TaNb₅AsBi₅ (Imm2) was studied in DFT-HSE06, where its calculated energy band gap equals 0.00 eV. Within DFT-HSE06, SrZn2CdGa (I4mm) is found to have a calculated energy band gap of 0.00 eV. SrSbAs (P3m1) (lattice parameters set to BaSbAs values) was studied in DFT-HSE06, where its calculated energy band gap equals 0.00 eV. GaAlAs₂ (Pmm2) (lattice parameters set to GaAlP₂ values) was studied in DD-r2SCANH, where its calculated energy band gap equals 1.98 eV.